DFT results

Compound; Symmetry; System; Theory; Remark; Result
CsAgSnCl6; P312; (11-20) surface, 6.8 Å film; HSE06; -; computed energy band gap 2.89 eV
trigonal La3GeS2; P-3m1, #164; (11-20) face, 4.2 Å thin film; LDA; doubtful: it includes the strain energy of another functional's geometry; surface energy 1.10 J m⁻²
monoclinic Mg2CdO3; Cc, #9; (010) face, 10.1 Å thin film; PBEsol; -; EA 3.86 eV
La2Pd6P; R-3m; (0001) surface, 17.0 Å film; HISS; -; average DOS within approximately ±0.2 eV of the Fermi level 0.204 states/eV per atom
monoclinic Al3In5P8; C2/m, #12; -; MS1; -; average DOS within approximately ±0.4 eV of the Fermi level 0.223 states/eV per atom
tetragonal Fe2Al; I41/amd, #141; (110) face, 5.0 Å thin film; MEAM (force field); -; surface energy 1.97 J m⁻²
Ga2Se5; C2/m; sheet, 1 layer; HSE06+D3; -; IP 5.98 eV
YAlGe2O7; C2; neutral Ge vacancy, 33-atom cell; GW (G0W0 from r2SCAN); -; "computed max. energy gap near EF 2.138 eV; computed highest occupied to lowest unoccupied eigenvalue gap 2.002 eV"
cubic LiTl2FeF6; Fm-3m, #225; F_i[0] center, vs. pure elements, 30 atoms/cell; r2SCAN+rVV10; doubtful: it includes the strain energy of another functional's geometry; E_form -0.18 eV
tetragonal Fe3Pt2Ni5; P4/mmm, #123; (110) face, 5.5 Å thin film; HSE06; -; computed energy band gap 0.00 eV
orthorhombic Cu3ZnAl2; Imma, #74; Al_Zn[0] center, vs. pure elements, 24 atoms/cell; r2SCAN+D3(BJ); doubtful: it includes the strain energy of another functional's geometry; E_form 0.06 eV
monoclinic FeCoTe4; P2/m, #10; two-dimensional (2D) nanosheet, layer count 2; HSE12; -; magnetic moment 0.36 μB per atom
orthorhombic Mg5Rh6Bi; Cmmm, #65; (010) face, 19.8 Å thin film; r2SCAN+SOC; -; average DOS within approximately ±0.2 eV of the Fermi level 0.399 states/eV per atom
InGa5P5As; Cm; Sn substituting for P (site 5 of 5), 1 in 15; r²SCAN; -; energy of substitution 1.79 eV
trigonal SrSiBi2O8; P-3, #147; -; HSE06; -; atomic volume 14.0 Å^3/atom
LaRhSi2; P21/m; -; r²SCAN; -; average DOS within approximately ±0.2 eV of the Fermi level 0.617 states/eV per atom
tetragonal TiTa; P4/nmm, #129; (100) face, 8.2 Å thin film; LDA; doubtful: it includes the strain energy of another functional's geometry; surface energy 2.25 J m⁻²
monoclinic Nb2Sn3S10; C2/m, #12; two-dimensional (2D) nanosheet, layer count 2; TASK; doubtful: differences from other cells or methods may come from unequal k-meshes, smearings or other settings; computed energy band gap 0.28 eV
Ca4ZnCu5Al2; Amm2; -; PBEsol; -; "isotropic aggregate VP 5.053 km s⁻¹; speed of sound (shear waves, polycrystal) 2.871 km s⁻¹; Debye temperature (elastic) 363.5 K"
orthorhombic dicalcium germanate (Ca2GeO4); Fddd, #70; -; PBEsol; -; "computed max. energy gap near EF 3.615 eV; computed highest occupied to lowest unoccupied eigenvalue gap 3.615 eV"
rhombohedral In5N3P2; R3m, #160; -; r2SCAN+SOC; -; average DOS within approximately ±0.4 eV of the Fermi level 0.075 states/eV per atom
AgCu2PSe4; I-42m; (100) surface, 8.6 Å film; N12-SX; -; IP 5.64 eV
trigonal SnPt3SSe7; P3m1, #156; Va_Se[0] center (site 4 of 7), supercell size: 36 atoms; HSE06+D3(BJ); -; average DOS within approximately ±0.4 eV of the Fermi level 0.150 states/eV per atom
NaLaOsH6; F-43m; Ca substituting for Na, 1 in 8; MACE-MPA-0 (machine-learned potential); -; energy of substitution -0.88 eV